Calculated properties

Calculations on Ga substituting for Si (next to 3 Cr, 5 Ge and 2 W) in WCrGe2Si2 [Amm2] (1 in 12) with GGA-PBE yield a lattice constant a of 4.574 Å, a lattice constant b of 4.576 Å, a lattice constant c of 7.990 Å, a mean distance from the doped site to its 10 nearest neighbours of 2.682 Å and a change in volume per atom of 0.549 %.